- tetragonal Sc-Pd-Pt-Bi compound Sc2PdPt8Bi in I4/mmm, No. 139, middle dopant pair: DFT (r2SCAN) shortest Pd–Pd distance 3.957 Å
- orthorhombic Ta-Pd-Ir compound Ta4PdIr11 in Amm2, No. 38, pair in the close arrangement: DFT (r2SCAN) shortest Pd–Pd distance 2.761 Å
- PdW15 in R-3m, far pair: DFT (r2SCAN) shortest Pd–Pd distance 5.275 Å
- monoclinic Ag-Pd-Cu compound Ag9PdCu6 in Pm, No. 6, pair in the close arrangement: DFT (r2SCAN) shortest Pd–Pd distance 2.810 Å
- Ni7PdPt8 in Fmmm, close pair: DFT (r2SCAN) shortest Pd–Pd distance 2.759 Å